With r²SCAN+rVV10//rev-vdW-DF2, we obtain for the reaction 2 MoOCl4(g) + 2 SiH3CH3(g) → MoSi2(s) + MoO2Cl2(g) + 3 Cl2(g) + 3 H2(g) + 2 CH3(g) (remark: this method missed its lab check, putting depositions too far uphill) a ΔE_el for the reaction of 9.15 eV, a Gibbs free energy change at 200 °C for gaseous reactants and products each at 1 bar of 5.83 eV, a Gibbs free energy change at 300 °C for gaseous reactants and products each at 1 bar of 5.22 eV and a Gibbs free energy change at 400 °C for gaseous reactants and products each at 1 bar of 4.61 eV.
With HSE06 ΔSCF on r²SCAN geometries, we obtain for an O atom (neighbours Ga at 2.02 Å (which has 5 O), In at 2.09 Å (5 O), In at 2.12 Å (4 O), In at 2.35 Å (6 O)) in amorphous phase of In-Ga-Zn-O with 3:2:1 cation stoichiometry (pristine, quenched model 5) (remark: not checked against measurements; a learned potential made the glass) an O 1s core-level shift (CLS) from the mean O binding energy in the pristine film of -0.10 eV.
Calculations on the band of the Si-N stretch of N bonded to two C and Si (mixed with the symmetric N-C stretch of CH3 bonded to N; motion of the slab's own bonds; one mode per cell) at the reacting site after the step SiMe3(NMe2) → SiMe3* + NMe2* on bare α-quartz SiO2(0001), closed by siloxane bridges (cell area 1.4 nm²) with r²SCAN+rVV10 (remark: not checked against measurements; the product may have lower forms; less sure, as it couples to atoms that were held) yield a per-cell infrared absorption intensity for light polarized normal to the surface of 32 km/mol.
Calculations on SiH3CH3* → SiH2CH3* + H* on Si-terminated C54-TiSi2(111) with preadsorbed C6H6 at 1.7 nm⁻² (surface cell area 1.82 nm²) with r²SCAN+rVV10//rev-vdW-DF2 (remark: the same calculation in rev-vdW-DF2 missed its lab check on clean surfaces' barriers; any barrier to entering the layer is left out) yield an E_a,app (from the gas-phase reactant) of -0.43 eV.
Calculations on the reaction O-H* + Ti(OEt)4 → O-Ti(OEt)3* + EtOH (first ligand exchange) on hydroxylated α-Al2O3(0001), with 15.3 bridging OH per nm² (1.37 nm² supercell) with HSE06-D3(BJ)//r²SCAN+rVV10 yield a slab ε_LUMO referenced to the vacuum level (after the step, any evolved gas removed) of -1.27 eV.
With DFT-r2SCAN, we obtain for bulk AlAs (F-43m) in which 3.12% of the arsenic sites are occupied by selenium (impurity density 6.8×10²⁰ cm⁻³) (periodic dopants in charge state q = 0, undoped lattice parameters from r2SCAN, w/o SOC) (remark: not checked against measurements) a Fermi level position above the conduction band edge of the undoped host in the rigid-band approximation (RBA) at the same electron count of 0.328 eV and a Fermi-level density of states N(E_F) for the same number of electrons in rigid host bands of 3.6e+21 per eV per cm³.
With TASK on r²SCAN+rVV10 geometries, we obtain for HfS2 (P-3m1) with P on 2.08% of the S sites (6.2×10²⁰ cm⁻³) (non-SOC calculation, bulk layered phase, ordered array of charge-neutral dopants, undoped lattice constants from r2SCAN+rVV10) (remark: not checked against measurements; one dopant per cell can't show mixed charge states) a ratio of free-carrier concentration in the host bands to dopant concentration of 0.00.
Calculations on an adsorbed Ir monomer on compressively strained Al(111) (3%, biaxial) with r²SCAN+rVV10 yield a closest Al separation at the energetically most favourable adsorption site of 2.29 angstrom, an adatom height at the lowest-energy site, relative to the outermost atom of the clean surface of 1.56 angstrom and an absolute Hirshfeld spin moment of the adatom at its most stable site of 0.00 Bohr magnetons.
Calculations on diffusion of the substitutional Ru–V_Al complex along the [1-10]-axis Σ3 (111) symmetric tilt grain boundary of RhAl (CsCl type) with DFT-PBEsol (remark: not checked against measurements; the defect's lowest form includes an antisite, and might come apart; a path might leave an antisite behind; not relaxed in its magnetic state; a lower path may exist) yield a migration energy barrier in the [1-10] direction of 2.29 eV, a migration energy barrier in the [11-2] direction of 2.29 eV, a lowest-direction migration energy relative to bulk of -1.18 eV and a migration barrier in the easiest direction minus the bulk's, plus the segregation energy of -2.82 eV.
With rev-vdW-DF2, we obtain for atomic H adsorbed on Si-terminated Mo3Si(110) precovered with 6.7 I per nm² (1.35 nm² cell) (remark: this method missed its lab check on clean surfaces) a ΔE_form, H2(g) reference of -0.06 eV and an E_ads − E_ads(clean surface), positive if weaker of 0.03 eV.
Calculations on chromium at the Σ5 (310)[001] symmetric tilt grain boundary in fcc copper (Cu substitutional site, 1.6 Å off the boundary plane, 1 solute/0.81 nm²) with DFT-r2SCAN (remark: this method missed its lab check) yield an E_seg relative to a substitutional site in bulk Cu (negative if bound) of -0.12 eV.
Calculations on the gas-phase dissociative electron attachment e⁻ + MoCp(NH2)2 → Mo(NH2)2⁻ + Cp with CCSD(T)//ωB97X-D3(BJ) (remark: not checked against measurements; a ground state's spin is unsure) yield a 0 K thermochemical threshold energy of 2.93 eV.
With harmonic transition-state theory on r²SCAN+rVV10//rev-vdW-DF2, we obtain for cyclo[CH(SiI3)CHCHCHCH]* + * → cyclo[CH(SiI2)CHCHCHCH]* + I* on Si-terminated ZrSi2(021), Miller indices referred to axes with c < a < b (remark: the same calculation in rev-vdW-DF2 missed its lab check on barriers) a log10 of the rate constant of the forward reaction in s⁻¹ at 200 °C of 5.7, a log10 of the rate constant of the forward reaction in s⁻¹ at 300 °C of 6.9, a log10 of the rate constant of the forward reaction in s⁻¹ at 400 °C of 7.8, a log10 of the reverse rate constant in s⁻¹ at 300 °C, per site at unit coverages of -2.5 and a log10 γ at 300 °C, γ = reaction probability per gas-surface collision of 0.0.
Calculations on a 5-layer stack of MoSe2 in AbA BcB CaC BcB AbA stacking (sites lettered from the bottom, anions in capitals) with DFT (LDA) (remark: not checked against measurements) yield a VBM relative to the vacuum level above of -5.081 eV and an energy of the conduction band bottom with the top-side vacuum level set to zero of -4.271 eV.
With HSE06 ΔSCF on r²SCAN geometries, we obtain for the Sr_{Hf}–C_{O} pair in baddeleyite-type hafnia (charge +2, on the O site with 3 Hf at 2.04 to 2.14 Å, atom: C with 2 O at 1.30 to 1.35 Å and 2 Hf at 2.38 to 2.58 Å, part of the defect) (remark: such values missed their lab check) a C 1s XPS chemical shift vs. interstitial C (q = +4) of -3.24 eV.
Calculations on a free-standing (101) film of 6 cation layers cut from anatase (I41/amd) TiO2 (2×1 cell, bare, doped with 2 Gd for Ti and 1 O vacancy per 39 Å² cell, dopants in the second cation layer) with r²SCAN+rVV10 (remark: not checked against measurements) yield an average change in bond vectors upon doping, cation layer 1 counted from the surface near the dopants of 0.42 angstrom, an average change in bond vectors upon doping, cation layer 2 counted from the surface near the dopants of 0.79 angstrom, an average change in bond vectors upon doping, cation layer 3 counted from the surface near the dopants of 0.28 angstrom, an average change in bond vectors upon doping, cation layer 4 counted from the surface near the dopants of 0.07 angstrom, an average change in bond vectors upon doping, cation layer 5 counted from the surface near the dopants of 0.03 angstrom and an average change in bond vectors upon doping, cation layer 6 counted from the surface near the dopants of 0.01 angstrom.
Calculations on a single Bi adatom on Si(100)-(2×1):H (1 H per Si dimer atom) with r²SCAN+rVV10 (remark: this method missed its lab check on metal adatoms) yield an adatom adsorption energy E_ads (gas-phase atom as zero, negative if bound) of -1.783 eV.
With DFT-HSE06, we obtain for Mn on Al's site in wurtzite AlN (P63mc) (charge -1, spin 5/2, about C3v symmetry, nucleus: Al with 4 N at 1.89 Å, 4.99 Å from the atom with the most spin) (remark: the isotropic part lacks core polarization) a ²⁷Al isotropic hyperfine coupling constant of 1.29 MHz and a ²⁷Al anisotropic hyperfine constant b (A∥ = a + 2b) of 0.25 MHz.
Calculations on an O atom (bonded to 4 Zn; 3.10 Å from the defect) at an O vacancy holding one H (charge +1; as H on metal; the missing O was bonded to 4 Zn; nearest metals Zn at 1.9 Å, Zn at 1.9 Å, Zn at 2.0 Å, Zn at 2.5 Å and Zn at 3.5 Å) in amorphous In-Zn oxide (In:Zn = 1:2) with DFT-r2SCAN (remark: not checked against measurements; a learned potential made the glass; without the cell's charged background, about 0.2 eV higher per unit of positive charge; with the core hole its sign may differ) yield an O 1s BE shift (initial state only) vs. mean O BE of the defect-free film of 0.73 eV and an initial-state chemical shift of the O 1s XPS binding energy from the same atom's defect-free value of 0.15 eV.
Calculations on one N2 molecule in amorphous-phase GeSe (at one cell's bottleneck, in a ring of 10 Ge and 6 Se atoms, centred 2.32 Å from the nearest atom of the undisturbed glass, closest contact N to Se 2.79 Å) with r²SCAN+rVV10 (remark: not checked against measurements; a learned potential made the glass) yield a permeation energy barrier ΔE_perm (top of the easiest pathway through the glass, with the free gas as zero) of 0.92 eV, an overall diffusion barrier along the optimal minimum-energy path (MEP) through the glass, referenced to the lowest-energy site of 1.18 eV and a zero-point energy correction to the permeation barrier of 0.04 eV.
Calculations on Mo at the coincidence interface of Rh(111) with bcc Ta(110) (one solute atom per 0.75 nm², matched at 6:5 surface cells, rotated by 19.5°, Ta strained by -0.4% and -2.4%) with DFT-PBEsol (remark: not checked against measurements; an idealized interface, with no sites tried inside the Ta) yield an E_seg at the most favorable segregation site, relative to a substitutional site in bulk Rh (negative if bound) of 0.08 eV.
Calculations on an O atom (bonded to 2 In and 2 Zn; 3.16 Å from the defect) at an O vacancy with one H 3.6 Å away (charge -1; as H on metal; the missing O was bonded to 2 In and 2 Zn; the metals nearest to the vacant site are In at 1.8 Å, In at 2.1 Å, Zn at 2.3 Å, Zn at 2.4 Å and In at 3.5 Å) in amorphous phase of In-Ga-Zn-O with 1:1:4 cation stoichiometry with LAK on r²SCAN geometries (remark: such values missed their lab check; a learned potential made the glass; it may ionize in a larger cell; metals trap two of the electrons, and in HSE06 such forms are almost never as stable as charge +1) yield a ¹⁷O C_Q of 2.51 MHz.
Calculations on the reaction Si-CH3 + HBr → Si-Br + CH4 of one molecule with one Si-CH3 bond in non-crystalline SiC hydrogenated to 42 at.% H (cell formula Si40C44H60) (1.87 Å Si–C bond, the one site taken for a low TS, attacked Si neighbours 1 H and 3 C, leaving C neighbours 3 H and 1 Si, 107°, 112° and 114° to the bond) with PBE0-D3(BJ) on r²SCAN+rVV10 geometries (remark: the glass is a bond-switching model) yield a theoretical E_LUMO − E_HOMO at Γ for the starting cell without the molecule of 4.32 eV, a theoretical HOMO–LUMO gap of the reactant-complex cell at Γ of 4.33 eV and a theoretical supercell band gap at Γ in the product state of 4.29 eV.
With RPBE//rev-vdW-DF2, we obtain for the dissociation of adsorbed SiH2Cl2 into adsorbed SiH2Cl and Cl on W-covered, Si-terminated tetragonal WSi2(112) (18.5 W nm⁻²) (surface cell area 1.24 nm²) (remark: the layer is metastable; only an estimate, as no saddle converged; further bonds break past the saddle) an E_a,app (from the gas-phase reactant) of -2.75 eV.